Simulation summary

crystal & space group & functional & magnetic moment [μB/atom] \\
\hline
tetragonal Al2 Mn1 & P4/mmm, No. 123 & LDA & 0.38 \\